Computed values

| Compound | Symmetry | Theory | Remark | Result |
|---|---|---|---|---|
| Cs3RbCu2P2 | Pm | DFT-LDA | doubtful: it includes the strain energy of another functional's geometry | formation energy -0.33 eV per atom |
| Hf3ZrC2N2 | #187 | r²SCAN+rVV10 | - | volume 12.1 Å³ per atom |
| CsKH2I4 | #97 | DFT-LDA | without LO-TO splitting | highest zone-center phonon frequency 1021 cm⁻¹ |
| RbKAg2Se2 | #99 | PBEsol+D3(BJ)-ATM | - | lowest optical phonon at the zone centre (negative if imaginary) 45.51 cm⁻¹ |